{"compound": "O2 on unpassivated, bare Ru(10-10)", "system": "non-dissociative adsorption, θ = 1.09 nm⁻²", "method": "vdW-DF2", "remark": "at best metastable, as a reacted form is lower in r2SCAN+rVV10", "length of the shortest adsorbate-to-surface O-Ru bond [Å]": 2.21}
{"compound": "amorphous Ga2O3", "system": "O atom (bonded to 3 Ga; 2.46 Å from the defect) at an O vacancy holding one H (charge +1; as H on metal; the missing O was bonded to 3 Ga; nearest metals Ga at 1.8 Å, Ga at 2.1 Å, Ga at 2.4 Å, Ga at 3.2 Å and Ga at 3.5 Å)", "method": "r²SCAN", "remark": "such values missed their lab check; a learned potential made the glass", "¹⁷O NMR quadrupolar coupling parameter C_Q [MHz]": 5.86, "EFG tensor asymmetry": 0.26}
{"compound": "distorted cubic TaN(100) without adsorbates", "system": "Al atom (bonded to 3 C, and to N of the surface) of intact adsorbed AlEt3, surface coverage 0.65 nm⁻²", "method": "RPBE ΔSCF on r2SCAN+rVV10 geometries", "remark": "not checked against measurements; the thin slab distorts; the surface is metastable, as it has a lower form; the slab is probably too thin, so it may be 0.4 eV off", "core-level Al 2p3/2 binding-energy shift (relative to Al bonded to 3 C in gaseous AlEt3, after adding the adsorbate-free surface's work function) [eV]": -2.20}
{"compound": "Si", "system": "C–Sn complex (C_i–Sn_Si), M_tot = 0 μ_B at q = 0, M_tot = 1 μ_B at q = -1", "method": "r²SCAN", "remark": "such values missed their lab check", "ΔE_rel at q = 0, initial geometry q = -1 [eV]": 0.09, "HR factor, q = 0, starting at the q = -1 geometry": 3.9, "effective vibrational energy ħΩ of the charge 0 state along the 0/-1 configuration coordinate [meV]": 22, "ΔE_rel at q = -1, initial geometry q = 0 [eV]": 0.07, "HR factor, q = -1, starting at the q = 0 geometry": 3.5, "effective vibrational energy ħΩ of the charge -1 state along the 0/-1 configuration coordinate [meV]": 19}
{"compound": "In_Zn-doped Zn2SnO4 (P4122) at 6.25% site fraction, 1.5×10²¹ In/cm³", "system": "dopants: neutral and periodic, site neighbors: 6 O, lattice: undoped r2SCAN, site symmetry: 2, SOC: off", "method": "r²SCAN", "remark": "not checked against measurements; another form is close in energy, and other methods may prefer it", "valence-band shift ΔEv relative to the undoped crystal, aligned at the host cores [eV]": -0.066, "fraction of spectral weight preserved at the valence band edge [%]": 95, "In-projected weight of the valence-band edge [%]": 0.2, "ΔE_CBM (doped minus undoped, host cores aligned) [eV]": -0.125, "Bloch character retained by the conduction band edge [%]": 99, "percentage contribution of indium to the conduction band minimum (CBM) [%]": 3.9}
{"compound": "clean Al(111)", "system": "ordered monolayer of C6H6O (R-OH → RO* + ½ H2, R = phenyl), grafting density 4.15 molecules/nm², 2 per simulation cell", "method": "optB88-vdW on rev-vdW-DF2 geometries", "remark": "not checked against measurements; a thicker slab binds a little more weakly", "reaction energy per molecule relative to the uncoated surface and gas-phase molecules (negative = favorable) [eV]": -1.62}
{"compound": "amorphous phase of In-Ga-Zn-O with 10:1:1 cation stoichiometry", "system": "Zn atom (bonded to 4 O; 3.70 Å from the defect) at an O vacancy holding two H (charge 0; as two H on metals; the missing O was bonded to 2 In and 1 Ga; nearest metals In at 1.8 Å, In at 2.1 Å, Ga at 2.9 Å, In at 3.2 Å and In at 3.5 Å)", "method": "HSE06 on r2SCAN geometries", "remark": "such values missed their lab check; a learned potential made the glass", "⁶⁷Zn NQCC (C_Q) [MHz]": 17.5}
{"compound": "aqueous-phase oxidation of SiH(SiH3)2-SiH3 (a model cluster for silicon) by HO2⁻ at the Si-Si bond", "system": "1 additional explicit water molecule(s), etchant 1 mol/L, stepwise oxidation", "method": "ωB97M-V/C-PCM//B3LYP-D4", "remark": "this method missed its lab check; the change with temperature is unreliable; with so few waters the barrier may be far off", "lg(k/s⁻¹) per bond from Eyring theory at 80 °C and c(etchant) = 1 mol/L": 8.9}
{"compound": "Hf0.5Zr0.5O2/SiO2/Si(001)", "system": "Si atom (bonded to 4 O at 1.59 to 1.77 Å; 2.9 Å from the defect's centre; 1.5 Å into the amorphous SiO2 from the Si/SiO2 interface at the channel's lower face) at an O vacancy (charge +2; 2.3 Å into the amorphous SiO2 from the SiO2/Hf0.5Zr0.5O2 interface nearest the channel's lower face) in a stack", "method": "r2SCAN ΔSCF on HSE06 geometries", "remark": "atoms' shifts narrowly missed their lab check; one small model of the interface; includes a wider rearrangement of the stack; atoms move off their sites; the frozen core made Si's shifts 12% too large in test molecules; includes this model's interface dipole", "Si 2p XPS chemical shift from the mean binding energy inside the defect-free silicon [eV]": 4.55}
{"compound": "zinc-blende-type Al0.75Sc0.25N alloyed with Ca and Zr at cation fractions of 8.33% and 8.33%, respectively", "system": "fully relaxed, single Al28Sc12Zr4Ca4N48 SQS", "method": "r2SCAN+rVV10", "average effective coordination number of Zr": 3.9, "average bond distance of Zr to its bonded neighbors [Å]": 2.065, "average effective coordination number of N": 3.7, "average bond distance of N to its bonded neighbors [Å]": 1.970}
{"compound": "3C-SiC", "space_group": "F-43m", "system": "N–C complex (N_C–C_Si), 3C polytype, charge 0, spin 1/2, about C3v symmetry, nucleus: C with 3 C at 1.56 Å, part of the defect and with the most spin", "method": "HSE", "smallest-magnitude principal component of the carbon-13 HFC tensor [MHz]": 33.1, "principal ¹³C hyperfine coupling constant of intermediate magnitude [MHz]": 33.1, "largest-magnitude principal component of the carbon-13 HFC tensor [MHz]": 172, "core spin-polarisation contribution to the ¹³C Fermi contact term [MHz]": -56.0}
{"compound": "polar orthorhombic (Pca21) ZrO2 with Sr on 6.25% of the cation sites and Mo on 6.25% of the cation sites", "system": "stress-free, one quasi-random Zr28Sr2Mo2O64 cell, uniform polarization reversal through the tetragonal structure", "method": "GGA-PBEsol", "remark": "not checked against measurements; probably an upper bound", "ferroelectric switching energy barrier [meV per formula unit]": 11.2}
{"compound": "fluorinated monoclinic HfO2(001), with 7.6 bridging F per nm²", "system": "F atom (bonded to Hf of the surface) of reacted hexafluorobutadiene (split into C4F5 (on Hf and O) and F (on Hf)), coverage 0.95 per nm²", "method": "r2SCAN ΔSCF on r2SCAN+rVV10 geometries", "remark": "its lab check passed, but had no case like this; one of several forms of this termination; the surface is metastable, as it has a lower form; other products may be lower", "F 1s binding energy (referenced to the vacuum level of the adsorbate-free surface, calibrated to one measured line) [eV]": 689.78}
{"compound": "rearranged form of amorphous InGaZnO4 with OH, then modified (OH replaced by Br: 0.9 per nm²)", "system": "recoil ejection of Br from the surface, kick along the outward normal to the Br atom, which has 1 Br-In bond to the surface and is outermost, 1.16 nm² cell at 0 K", "method": "RPBE on r2SCAN geometries", "remark": "not checked against measurements; a learned potential made the glass", "ΔE for removal of neutral Br to infinity (all atoms frozen) [eV]": 3.29}
{"compound": "otherwise clean Ge(001)-2×1", "system": "reaction SbH* → Sb* + H* (decomposition of an adsorbed fragment; the group's H moves to a surface Ge atom that is three or more bonds from its site) bridging neighbouring atoms of two dimers in one row (Ge and Ge), 2.56 nm² cell", "method": "RPBE//r2SCAN+rVV10", "remark": "not checked against measurements", "reaction energy [eV]": -0.22}
{"compound": "monoclinic ZrO2", "space_group": "P21/c", "system": "Ge on Zr's site next to Hf on Zr's site, charge 0, atom: Hf with 7 O at 2.04 to 2.24 Å, part of the defect", "method": "r²SCAN", "net Bader charge on Hf in the ground state [e]": 2.65}
{"compound": "hafnon (HfSiO4)", "system": "vacancy–Si complex (v_Hf–Si_Hf), charge -1, spin 1/2, about C1 symmetry, nucleus: O with 1 Si at 1.63 Å and 2 Hf at 2.11 to 2.32 Å, 2.78 Å from the atom with the most spin", "method": "r2SCAN on HSE06 geometries", "oxygen-17 quadrupole coupling constant (QCC) [MHz]": 2.73, "net spin within the atom's Voronoi cell [electrons]": 0.033}
{"compound": "amorphous SiO2 containing one OH for every six silicon atoms (simulated as Si36O75H6)", "system": "one Cl2 molecule, guest in the most stable position of one cell, its centre 3.23 Å from the nearest atom of the empty glass, nearest guest–host pair Cl–H at 2.95 Å", "method": "PBE0-D3(BJ) on r2SCAN+rVV10 geometries", "remark": "not checked against measurements; the glass is a bond-switching model", "insertion energy (from the gas phase, negative when bound) [eV]": -0.58}
{"compound": "aqueous-phase reaction of HF plus H3O⁺ with the titanium silicate model cluster Ti(OH)3–OSi(OH)3 that breaks the Ti–O bond", "system": "pathway with the new ligand coordinating to the metal first, 3 additional explicit waters, preformed etchant complex at 1 mol/L", "method": "ωB97M-V/C-PCM//B3LYP-D4", "remark": "this method missed its lab check; the change with temperature is unreliable; the metal has fewer neighbors than in many solids, so may react far more easily than its film; the metal may hold too few waters; ωB97M-V's barriers on metals are below measured ones; forms with a further bridge, which can be much lower, were left out", "log10(k_Eyring/s⁻¹) per bond at 80 °C with 1 mol/L pre-associated etchant": 5.7}
{"compound": "WC", "space_group": "P-6m2", "system": "Ta diffusing by the vacancy mechanism, substituting for W, as a complex with a vacant W site", "method": "r²SCAN", "remark": "not checked against measurements", "vacancy–solute binding energy, positive for attraction [eV]": 0.30}
{"compound": "amorphous Ga-Zn oxide (Ga:Zn = 5:1)", "system": "O atom (bonded to 2 Ga and 1 Zn; 3.61 Å from the defect) at interstitial H (charge -1; as a hydroxyl; nearest metals Zn at 2.5 Å, Ga at 2.5 Å, Ga at 2.6 Å, Ga at 2.6 Å and Ga at 2.8 Å)", "method": "HSE06 on r2SCAN geometries", "remark": "such values missed their lab check; a learned potential made the glass; metals trap two of the electrons", "¹⁷O NMR quadrupolar coupling parameter C_Q [MHz]": 5.80}
{"compound": "breaking of the Mo-O bond in a cluster model of MoO3, MoO2(OH)-OMoO2OH, on reaction with H2SO4 in the aqueous phase", "system": "pathway with the new ligand coordinating to the metal first, 3 additional explicit waters, preformed etchant complex at 1 mol/L", "method": "r2SCAN-D4/SMD//B3LYP-D4", "remark": "this method missed its lab check; the change with temperature is unreliable; the metal has fewer neighbors than in many solids, so may react far more easily than its film; the metal may hold too few waters; ωB97M-V's barriers on metals are below measured ones; forms with a further bridge, which can be much lower, were left out", "log10(k_Eyring/s⁻¹) per bond at 80 °C with 1 mol/L pre-associated etchant": 5.5, "log10(k_Eyring/s⁻¹) per bond at 160 °C with 1 mol/L pre-associated etchant": 4.8}
{"compound": "an O vacancy near the interface of orthorhombic HfO2(100) on amorphous Al2O3", "system": "0.1 Å into the amorphous Al2O3 from interface 2, at a site bonded to 2 Al + 2 Hf", "method": "r²SCAN", "remark": "one site in one model; the same calculation in HSE06 missed its lab check", "U_eff = E(q+1) + E(q−1) − 2E(q) at q = 0 [eV]": 1.11, "U_eff = E(q+1) + E(q−1) − 2E(q) at q = -1 [eV]": 0.19}
{"compound": "Si-Ge bond breaking by OH⁻(aq) in SiGe modeled as a SiH2(GeH3)-GeH3 cluster", "system": "plus 6 explicit H2O, etchant conc. 1 M, proceeding associatively", "method": "LC-ωPBE-D3(BJ)/SMD//B3LYP-D4", "remark": "this method missed its lab check", "ΔG(separated reactants → reactant complex) at 25 °C [kJ/mol]": 26.3, "ΔG of TS1 for Si-O bond formation at 25 °C with respect to the separate reactants [kJ/mol]": 53.5, "relative free energy ΔG of the adduct IM1 at 25 °C (separated reactants taken as zero) [kJ/mol]": 39.9, "Gibbs free energy of TS2 (Si–Ge bond cleavage) relative to the separated reactants at 25 °C [kJ/mol]": 69.9, "ΔG(IM2) relative to isolated reactants (bond cleaved, new group on central atom, T = 25 °C) [kJ/mol]": 36.1, "Gibbs free energy change at 25 °C from the isolated reactants to the third transition state (transfer of hydrogen) [kJ/mol]": 38.2}
{"compound": "amorphous TeO2", "system": "reaction Te-O + HF → Te-F + H-O of one molecule with one Te-O bond, at one 2.13 Å bond picked for a low transition state, with the attacked Te bonded to 4 O, and the leaving O to 2 Te at an angle of 112° to the bond", "method": "rev-vdW-DF2 on r2SCAN+rVV10 geometries", "remark": "the same calculation in r2SCAN+rVV10 missed its lab check on reaction energies; a learned potential made the glass; the molecule splits at another bond first", "reaction energy ΔE referenced to the isolated molecule and the bare glass, negative if favorable [eV]": -0.68}
{"compound": "amorphous In-Zn oxide (In:Zn = 1:1)", "system": "O atom (bonded to 1 In and 2 Zn; 2.63 Å from the defect) at interstitial H (charge -1; as a hydroxyl; nearest metals Zn at 2.6 Å, Zn at 2.6 Å, In at 2.7 Å, In at 2.7 Å and Zn at 3.0 Å)", "method": "HSE06 on r2SCAN geometries", "remark": "such values missed their lab check; a learned potential made the glass; it may ionize in a larger cell; metals trap two of the electrons, and in HSE06 such forms are almost never as stable as charge +1; includes a lasting rearrangement of the glass", "¹⁷O NMR quadrupolar coupling parameter C_Q [MHz]": 4.83}
{"compound": "the reaction Ru(Me-amd)2(CO)2(g) + Al(CH3)3(g) → RuAl(s) + 7/2 C2H4(g) + 4 HCN(g) + 2 CO(g) + 9/2 H2(g)", "system": "Me-amd: N,N'-dimethylacetamidinate", "method": "ωB97M(2) with measured sublimation enthalpies and rev-vdW-DF2's formation energy of the solid", "remark": "the same calculation in ωB97M-V missed its lab check", "298 K reaction enthalpy [eV]": 7.86}
{"compound": "amorphous phase of In-Ga-Zn-O with 2:1:3 cation stoichiometry", "system": "O atom (bonded to 4 Zn at 1.93 to 2.04 Å), defect-free quenched configuration #7", "method": "r²SCAN", "remark": "such values missed their lab check; a learned potential made the glass", "¹⁷O NMR quadrupolar coupling parameter C_Q [MHz]": -2.52, "EFG tensor asymmetry": 0.41}
{"compound": "the aqueous cleavage of the Ta-O bond of TaO(OH)2-OTaO(OH)2 (a cluster model of Ta2O5) by H2PO4⁻", "system": "3 further explicit waters, etchant at 1 mol/L, an alternative to the lowest path found, a path on which the metal first binds the new group", "method": "ωB97M-V/SMD//B3LYP-D4", "remark": "this method missed its lab check; rough, as a constrained structure stands in for a saddle; the metal has fewer neighbors than in many solids, so may react far more easily than its film; the metal may hold too few waters; ωB97M-V's barriers on metals are below measured ones; forms with a further bridge, which can be much lower, were left out", "maximum Gibbs energy rise from the reactants or any minimum to a later transition state at 25 °C [kJ/mol]": 61.1}
{"compound": "surface reaction cyclo[CH(O)CHCH2CH2CHCH](ads) → cyclo[CH(O)CHCHCH2CHCH](ads) + H(ads) on Ir(100)", "method": "rev-vdW-DF2", "C–H distance in the transition state, breaking bond [Å]": 1.27, "ν_imag of the transition state (magnitude, slab frozen) [cm^-1]": 133, "net charge on the adsorbate at the saddle point (Bader partitioning) [e]": -0.47, "zero-point energy correction to the forward activation energy [eV]": -0.12}
{"compound": "C", "space_group": "Fd-3m", "system": "H–Sn complex (H_i–Sn_C), most stable geometry for each charge state", "method": "DD-r2SCAN", "remark": "the pair may not be bound", "acceptor ionization energy (0/1−) [eV]": 4.00, "pressure derivative of the (0/-1) level position above the valence-band maximum [meV/GPa]": 3, "pressure coefficient of EC − ε(0/-1) [meV/GPa]": 3}
{"compound": "amorphous Zr2Al2O7", "system": "one Kr atom, at one cell's lowest site, centred 2.4 Å from the nearest atom of the undisturbed glass, closest contact Kr to O 2.73 Å, at rest", "method": "r2SCAN+rVV10", "remark": "a learned potential made the glass; bonds of the glass change", "q_Bader(Kr) [e]": -0.02, "maximum displacement magnitude among the glass matrix atoms [Å]": 0.78, "E_strain (glass) [eV]": 0.46}